Simulation summary

DFT (r2SCAN) predicts that a P interstitial defect ($\mathrm{P_{i}}$) in cubic Al$_{8}$As$_{7}$Sb (F$\bar{4}$3m) (ordered phase of the alloy) (remark: the guest may have taken a host atom's site) has a net atomic charge of P from Bader analysis, defect charge state +3 of -2.01 e.
LAK ΔSCF on r2SCAN geometries gives an O atom (bonded to 1 Al at 1.82 Å and 2 Hf at 2.06 to 2.10 Å; bonded to the added Al; 1.8 Å into the monoclinic HfO2(001) from the electrode's outer plane) at Al on Ti's site (in the electrode's outer plane) in a stack of Ti$_{3}$AlC(001)/m-HfO$_{2}$(001)/Ti$_{3}$AlC(001) stack (remark: atoms' shifts narrowly missed their lab check; one small model of the interface; the stack's own moments are left out) an O 1s chemical shift relative to the same atom in the absence of the defect of 0.06 eV.
ωB97X-D3(BJ) predicts that the gas-phase oxidative addition RhCl3 + CH3CH2I → Rh(C2H5)Cl3I (remark: a ground state's spin is unsure) has an activation entropy ΔS‡ at 298 K and 1 bar for the singlet pathway from isolated reactants of -182.9 J/(mol K) and a zero-point energy correction to the activation enthalpy from separated reactants (singlet pathway) of -1.7 kJ mol⁻¹.
HSE06 on r2SCAN geometries gives an O atom (bonded to 2 Ga and 1 Zn; 3.63 Å from the defect) at an O vacancy holding one H (charge +1; as H on metal; the missing O was bonded to 3 Ga; nearest metals Ga at 1.7 Å, Ga at 2.1 Å, Ga at 3.0 Å, Ga at 3.0 Å and Zn at 3.1 Å) in amorphous Ga-Zn-O with Ga:Zn = 2:1 (remark: such values missed their lab check; a learned potential made the glass) a ¹⁷O quadrupolar coupling constant C_Q of 5.30 MHz.
r2SCAN+rVV10 predicts that a 5-atom Sb cluster on α-cristobalite SiO2(101) with 2.4 OSiMe3 and 2.4 OH per nm² (lowest heaped or upright form) (remark: an atom lies within the surface) has a minimum Sb–Sb distance within the cluster of 2.80 angstrom, a d$_{min}$(H_surf) of 2.98 angstrom, a net Bader charge of the cluster of 0.10 e, a Σm_Hirshfeld over the cluster atoms (spin only) of 0.9 Bohr magnetons and an adhesion energy of the cluster to the support, without cluster relaxation energy (positive = attractive) of 0.65 eV.
hybrid DFT (HSE06) gives Ga on Al's site near the interface of amorphous Al2O3 on amorphous InGa3Zn2O8 (0.3 Å into the amorphous Al2O3 from interface 2, at a site bonded to 4 O) (remark: one site in one model) a net spin moment of the cell at charge +1 of 1 Bohr magnetons, a Ga–O bond length, the shortest bond of the Ga atom, in charge state +1 of 1.799 angstrom, a Q(Ga) from IAO analysis, charge state +1 of 1.17 e and a maximum Hirshfeld spin moment on a single atom (O), charge state +1 of 0.47 Bohr magnetons.
r2SCAN+rVV10 gives a free-standing fluorite-type CeO$_{2}$ (Fm-3m) nanosheet with (111) faces and 6 cation layers (1×2 lateral cell (102 Å²), no adsorbates, 1 substitutional Hf at Ce sites, dopants in the subsurface cation layer) (remark: not checked against measurements; the k-mesh can miss a band edge) an E$_{vac}$ − E$_{VBM}$ at the surface closest to the dopants of 6.57 eV, an E$_{vac}$ − E$_{VBM}$ at the far surface of 6.57 eV, an EA (surface nearest the dopants) of 4.49 eV, an electron affinity (EA) at the face farther from the dopants of 4.48 eV and a calculated E$_{g}$ (counting any surface states) of 2.08 eV.
binary-encounter-Bethe (BEB) theory on G0W0 levels//ωB97X-D3(BJ) predicts that gaseous MgF (name: magnesium monofluoride) (remark: not checked against measurements) has a total ionization cross section at an incident electron energy of 70 eV of 4.21 Å², a total ionization cross section at an incident electron energy of 100 eV of 4.05 Å², a total ionization cross section at an incident electron energy of 200 eV of 3.24 Å², a total ionization cross section at an incident electron energy of 500 eV of 1.95 Å² and a total ionization cross section at an incident electron energy of 1000 eV of 1.20 Å².
PBEsol on rescaled r2SCAN geometries predicts that diffusion of interstitial I in orthorhombic titanium disilicide (Fddd) (ground state I on a Si site with the Si atom pushed out, axes a < b < c) (remark: not checked against measurements; the small cell strains the interstitial, raising its energy; the small cell strains the saddle, raising its energy; one hop wasn't confirmed by a DFT saddle, so a barrier may be higher; by separate channels that join only at a higher energy) has a migration energy E$_{m}$ within the (010) plane excluding ZPE of 2.94 eV and a ZPE-corrected (010) in-plane migration barrier (ZPE from r2SCAN) of 2.93 eV.
LC-ωPBE-D3(BJ)/SMD//B3LYP-D4 predicts that the Si-N cleavage reaction in the SiN_x wet etch by aqueous HF (model cluster SiF$_{3}$-NHSiF$_{3}$) (with 3 extra explicit water molecules and 1 M etchant, via an associative route other than the lowest route identified) (remark: this method missed its lab check; ωB97M-V's Si-N barriers are far below those from measured etch rates) has a Gibbs energy of activation at 25 °C taken as the largest increase from the reactants or any preceding minimum of 32.2 kJ mol⁻¹.
DD-RSH-CAM predicts that Ba on the Zn site ($\mathrm{Ba_{Zn}}$) in zinc selenide has a shortest Ba–Se separation, defect charge +2 of 3.07 angstrom, an off-centre displacement of the Ba atom at charge +2 of 1.17 angstrom, a shortest Ba–Se separation, defect charge +1 of 2.93 angstrom, an off-centre displacement of the Ba atom at charge +1 of 1.06 angstrom, a shortest Ba–Se separation, defect charge 0 of 2.90 angstrom and an off-centre displacement of the Ba atom at charge 0 of 1.04 angstrom.
r2SCAN on r2SCAN+rVV10 geometries gives 2H-WSe$_{2}$ (space group P63/mmc) with P replacing 2.08% of the Se atoms (6.7×10²⁰ cm⁻³) (periodically doped bulk layered solid, neutral dopants, cell held at the pristine r2SCAN+rVV10 size and shape, no spin-orbit interaction) (remark: the same calculation in HSE06 missed its lab check) a rigid-band optical effective mass of the undoped host along the c axis at the same hole density of 1.19 m_e and a rigid-band in-plane (⊥ c) optical effective mass of the undoped host at the same hole density of 0.754 m_e.
RPBE on rescaled r2SCAN geometries predicts that a freestanding NW (wire axis ∥ [100], D = 0.59 nm) of cubic AlOs (Pm$\bar{3}$m) (wire stoichiometry Al$_{3}$Os$_{3}$, 6 atoms in the 1D unit cell) (remark: this method missed its lab check on elements' work functions) has a work function of 4.17 eV.
transition-state theory on PBEsol with r2SCAN+rVV10's prefactor gives a single Mn adatom on monolayer WS2 under 1.5% of biaxial tension (remark: the same calculation in r2SCAN+rVV10 missed its lab check on barriers; a closer site of lower spin may have been missed; functionals disagree on its spin) a per-path rate constant for hopping in the lowest-barrier direction at 25 °C of 1.5e+06 s⁻¹, a per-path rate constant for hopping in the lowest-barrier direction at 100 °C of 3.1e+07 s⁻¹, a per-path rate constant for hopping in the lowest-barrier direction at 250 °C of 9.8e+08 s⁻¹ and a per-path rate constant for hopping in the lowest-barrier direction at 400 °C of 6.6e+09 s⁻¹.
optB88-vdW//rev-vdW-DF2 predicts that HCOOH* → HCO* + OH* over Ru(0001) precovered with 4-isopropyltoluene at 0.6 nm⁻² (1.59 nm² cell, cymene: p-cymene) (remark: the same calculation in rev-vdW-DF2 missed its lab check on clean surfaces' barriers; an adsorbed state may be short-lived) has a reverse activation barrier from the separately adsorbed products of 0.71 eV.
PBEsol on r2SCAN geometries predicts that Ru on the Si site ($\mathrm{Ru_{Si}}$) in orthorhombic dinickel silicide (Pnma) (remark: not checked against measurements) has a dissolution energy of Ru with elemental bulk Ru and Si as reference states of 3.29 eV.